First-principles data

When neutral H_i in IrPdSi (F-43m) (48-atom cell, μi = μi(pure element)) is calculated with GGA-PBEsol, the energy of formation is 0.32 eV.

We ran HSE on Sr3Al2SnO9 (P-3m1) and found that its density of states within about 0.4 eV of the Fermi energy is 0.428 states/eV per atom.

We ran HSEsol+SOC on CdGeO3 perovskite and found that its calculated E_gap is 2.91 eV.

We ran TASK on neutral C_i in BaMgIn3 (I4mm) (supercell of 25 atoms) and found that its density of states within about 0.4 eV of the Fermi energy is 0.349 states/eV per atom.

When Au_Ir in Ca2Ir2GaAl (C2/c) (sublattice concentration 1/8) is calculated with LDA (remark: doubtful: it includes the strain energy of another functional's geometry), the ΔE_sub is -0.23 eV.

We ran r²SCAN on neutral Ni_Si (next to 3 Si and 4 Ti) in TiNiSi4 (C2/m) (supercell of 36 atoms) and found that its mean outward NN displacement Δr around the defect is -0.047 Å and its maximum atomic displacement in the host lattice is 0.121 Å.

When a (110) film of TiRuRhZn (~8 Å thick, outermost Rh replaced by Ir) is calculated with HSE, the density of states within about 0.2 eV of the Fermi energy is 0.429 states/eV per atom.

When the (110) surface of CuGeP2 (I-42d) (3.7 Å film) is calculated with r²SCAN, the electron work function is 5.43 eV.